DFT results

compound	space group	system	theory	remark	result
amorphous InGaZnO4 with 6.9 OH per nm²	-	band of the In-O stretch of OH bonded to Al and In (mixed with the bend of OH bonded to Al and In; the higher in wavenumber of 2 such; one mode per cell) at the reacting site before the step O-H* + O-AlMe2* → (O)2AlMe* + CH4 (earlier: AlMe3 monomer binds at O-H and loses Me as CH4), 1.2 nm² cell	rev-vdW-DF2	not checked against measurements; one small patch, and a learned potential made the glass	IR intensity per cell with the field normal to the surface 3.8 km/mol
ditantalum carbide	No. 164	antimony in an interstitial position	RPBE on r2SCAN geometries	not checked against measurements; it pushes an atom of C off its site	heat of solution of Sb from bulk antimony 8.37 eV